moncheite (PtTe₂), +0.5% [112̄0] uniaxial strain by PBEsol => D(E) averaged from about 0.2 eV below to about 0.2 eV above E_F 0.416 states/eV per atom, mean Fermi speed 5.801 10⁵ m/s, strain energy per atom 0.196 meV per atom, uniaxial stress (+ tensile, − compressive) 0.601 GPa